crystal, case, functional, remark, quadrupole coupling C_Q of ²H [MHz], field-gradient asymmetry η
low-density non-crystalline InGaZnO4 (mass density 5.24 g/cm³), "H atom (of a hydroxyl; nearest O at 0.971 and 2.09 Å; its O has Zn at 2.05 Å (which has 5 O), In at 2.15 Å (6 O)) at interstitial H (charge -1; as a hydroxyl; nearest metals Zn at 2.7 Å, In at 2.7 Å, Ga at 3.0 Å, Ga at 3.1 Å and In at 3.2 Å)", r²SCAN, "such values missed their lab check, which had only other elements; a learned potential made the glass; metals trap two of the electrons, and in HSE06 such forms are almost never as stable as charge +1; includes a lasting rearrangement of the glass", 0.280, 0.04